According to r2SCAN + spin-orbit coupling, BaPtS2 (space group Cmcm) (remark: The undoped crystal's own electrons and holes change the coefficient by 10 μV/K or more up to 10¹⁹ per cm³ at 300 K, up to 10²⁰ at 600 K and up to 10²⁰ at 900 K, and the second set's often at heavier doping and lower temperature too. Those values, of which some even have their sign reversed, hang on the gap, and on giving electrons and holes the same relaxation time. r2SCAN usually makes a gap too narrow. HSE06 gives these bands a gap of 0.92 eV) has an undoped conductivity σ divided by scattering time τ at room temperature of 0.071 ×10¹⁸ per Ω m s, an undoped conductivity σ divided by scattering time τ at 600 K of 1.6 ×10¹⁸ per Ω m s and an undoped conductivity σ divided by scattering time τ at 900 K of 5.7 ×10¹⁸ per Ω m s.
According to PBEsol, Cu3Au-type Ni₃Mn has a plasma frequency of the majority-spin carriers of 4.4 eV, a majority-spin DOS at E_F of 0.51 per eV per atom, a λ (majority spin) of 0.14, an electron–phonon transport coupling constant λ_tr for majority-spin carriers of 0.14, a spin-resolved plasma frequency (minority channel) of 2.8 eV and a minority-spin density of states at the Fermi level of 0.45 per eV per atom.